Calculated properties

Mn3V2O8 (space group Cmce) was studied in r²SCAN+U, where its compliances at 0 K (S11) equals 8.07 1/TPa, its compliances at 0 K (S22) equals 6.97 1/TPa, its compliances at 0 K (S33) equals 7.93 1/TPa, its compliances at 0 K (S12) equals -1.83 1/TPa, its compliances at 0 K (S13) equals -2.62 1/TPa and its compliances at 0 K (S23) equals -2.50 1/TPa. gallium(II) sulfide (space group P-6m2, No. 187) (at 300 K) was studied in r²SCAN+rVV10, where its median free path (heat carriers) equals 150 nm, its median speed (heat carriers) equals 2.6 km/s and its median lifetime (heat carriers) equals 46 ps. Within r²SCAN + SOC, barium aluminum telluride (BaAl2Te4) (space group Cccm, No. 66) is found to have a undoped Seebeck coefficient (900 K) of -485 μV/K. Within HSE06 + SOC, holes in Na2HPO4·H2O (space group P-1) (remark: The holes are so heavy that they may hop rather than move in bands, which the calculation assumes) is found to have a Seebeck coefficient at 300 K (doping 1e+18 per cm³) of 808 μV/K, a Seebeck coefficient at 300 K (doping 1e+19 per cm³) of 609 μV/K, a Seebeck coefficient at 300 K (doping 1e+20 per cm³) of 411 μV/K and a Seebeck coefficient at 300 K (doping 1e+21 per cm³) of 210 μV/K.